DFT results

At the r2SCAN on r2SCAN+rVV10 geometries level, a surface Hf atom (bonded to 6 O and N, and to F of the adsorbate; 1.4 Å below the adsorbate-free surface's top heavy atom) beside reacted XeF2 (split into Xe (with no bond to the surface) and 2 × F (on Hf)) on aminated m-HfO2(001) surface with bridging NH2 and bridging OH coverages of 3.8 and 3.8 nm⁻², respectively (surface coverage 0.95 nm⁻²) (remark: the surface is metastable, as it has a lower form; other products may be lower) shows a ground-state q_Bader(Hf) of 2.68 e and a Bader charge on core-ionised Hf, counting the hole's positive charge of 2.81 e.